{"formula": "a-Ga-Zn-O (cation ratio Ga:Zn = 1:1)", "case": "Ga atom (bonded to 5 O; 3.24 Å from the defect) at interstitial H (charge -1; as a hydroxyl; nearest metals Ga at 2.4 Å, Zn at 2.4 Å, Zn at 2.7 Å, Zn at 3.1 Å and Zn at 3.2 Å)", "xc": "DFT-r2SCAN", "remark": "such values missed their lab check; a learned potential made the glass; metals trap two of the electrons, and in HSE06 such forms are almost never as stable as charge +1; includes a lasting rearrangement of the glass; the sign means little, as η is near 1", "⁷¹Ga QCC (C_Q) [MHz]": -14.3, "asymmetry η_Q of the quadrupole coupling tensor": 0.98}
{"formula": "bare hexagonal La2O3(0001)", "case": "surface O atom (bonded to 3 La, and to Hf of the adsorbate; 0.5 Å above the adsorbate-free surface's top heavy atom) beside the adsorbed product of the step HfCl4 → HfCl3* + Cl*, coverage 0.83 per nm²", "xc": "HSE06 ΔSCF on r2SCAN+rVV10 geometries", "remark": "its lab check passed, but had no case like this; the substrate's O line converged slowly; the product may have lower forms; a little less sure, as it converged slowly", "ΔBE(O 1s) vs. the substrate peak [eV]": 1.13}